DFT results

Calculations on a Ga atom (bonded to 6 O; to 5 O without the defect; 2.53 Å from the defect) at an O vacancy holding two H (charge +2; as one H on metal and a hydroxyl; the missing O was bonded to 1 In, 1 Ga and 2 Zn; nearest metals Zn at 1.9 Å, Zn at 2.0 Å, Ga at 2.2 Å, In at 2.4 Å and Ga at 3.5 Å) in amorphous indium gallium zinc oxide with an atomic ratio of In:Ga:Zn = 1:4:1 with HSE06 on r2SCAN geometries (remark: such values missed their lab check; a learned potential made the glass; the structure isn't a minimum in HSE06) yield a ⁷¹Ga quadrupole coupling C_Q (eQV_zz/h) of -41.3 MHz.
Calculations on a Ga atom (bonded to 4 O; 3.15 Å from the defect) at an O vacancy (charge +2; the missing O was bonded to 1 In and 2 Ga; nearest metals Ga at 2.1 Å, Ga at 2.3 Å, In at 2.4 Å, Ga at 3.1 Å and Ga at 3.2 Å) in a-InGaO (In:Ga = 1:5) with r²SCAN (remark: such values missed their lab check; a learned potential made the glass; includes a lasting rearrangement of the glass) yield a ⁷¹Ga quadrupole coupling C_Q (eQV_zz/h) of 14.1 MHz and an electric-field-gradient (EFG) asymmetry η of 0.83.
With HSE06 on r2SCAN geometries, we obtain for a Ga atom (bonded to 4 O; 3.86 Å from the defect) at an O vacancy (charge +2; the missing O was bonded to 1 Ga and 2 Zn; nearest metals Zn at 1.9 Å, Ga at 2.4 Å, Zn at 2.4 Å, Ga at 2.7 Å and Zn at 2.8 Å) in a-GaZnO (Ga:Zn = 1:1) (remark: such values missed their lab check; a learned potential made the glass) a ⁷¹Ga quadrupole coupling C_Q (eQV_zz/h) of 21.9 MHz.
With r²SCAN, we obtain for a Ga atom (neighbours O at 1.89, 1.95, 1.95 and 2.03 Å; H at 1.62 Å; nearest metal Ga at 2.76 Å; 1.62 Å from the defect) at an O vacancy holding two H (charge 0; as two H on metals; the missing O was bonded to 2 Ga and 2 Zn; nearest metals Ga at 2.2 Å, Ga at 2.4 Å, Zn at 2.5 Å, Zn at 2.6 Å and Ga at 3.6 Å) in a-GaZnO (Ga:Zn = 2:1) (remark: such values missed their lab check; a learned potential made the glass; the sign means little, as η is near 1) a ⁷¹Ga quadrupole coupling C_Q (eQV_zz/h) of -21.4 MHz and an electric-field-gradient (EFG) asymmetry η of 0.95.
With LAK on r2SCAN geometries, we obtain for a Ga atom (bonded to 4 O; to 5 O without the defect; 2.52 Å from the defect) at interstitial H (charge -1; as a hydroxyl; nearest metals Ga at 2.5 Å, Ga at 2.5 Å, Ga at 2.5 Å, Ga at 2.6 Å and In at 2.8 Å) in a-InGaO (In:Ga = 1:2) (remark: such values missed their lab check; a learned potential made the glass; metals trap two of the electrons, and in HSE06 such forms are almost never as stable as charge +1; includes a lasting rearrangement of the glass) a ⁷¹Ga quadrupole coupling C_Q (eQV_zz/h) of -15.0 MHz.
With HSE06 on r2SCAN geometries, we obtain for a Ga atom (bonded to 4 O; 2.57 Å from the defect) at interstitial H (charge +1; as a hydroxyl; nearest metals Ga at 2.5 Å, Ga at 2.6 Å, Ga at 2.6 Å, Zn at 2.7 Å and In at 2.8 Å) in amorphous indium gallium zinc oxide with an atomic ratio of In:Ga:Zn = 2:3:1 (remark: such values missed their lab check; a learned potential made the glass; the sign means little, as η is near 1) a ⁷¹Ga quadrupole coupling C_Q (eQV_zz/h) of 17.9 MHz.